2H-ScCuO2 (P63/mmc), at 2.5 GPa
functional: GGA-PBEsol
remark: without LO-TO splitting
maximum zone-center phonon frequency (no LO-TO splitting): 755 1/cm